| Crystal | Symmetry | expt. | Functional | Result |
|---|---|---|---|---|
| CoSO4·H2O | C2/c | refractive index 1.639 | r²SCAN+U shifted to the HSE06 gap | refractive index (589 nm, 48° from c) 1.63; refractive index for 589 nm light polarised parallel to the b-axis 1.66; refractive index at 589 nm for light polarized at 22° to a 1.70 |
| SrSmAlO4 | I4mm | - | DFT-r2SCAN | ab-plane effective electron mass 0.50 mₑ; effective electron mass in the c direction 0.72 mₑ |
| Y2PtSi3 | Fmmm | - | DFT-r2SCAN | R at λ = 450 nm 47 %; R at λ = 550 nm 48 %; R at λ = 633 nm 47 %; R at λ = 650 nm 46 % |
| TmMn2Ge2 | I4/mmm | - | DFT-r2SCAN | ⟨q_Bader⟩(Tm) 1.64 e; ⟨q_Bader⟩(Mn) 0.39 e; ⟨q_Bader⟩(Ge) -1.21 e |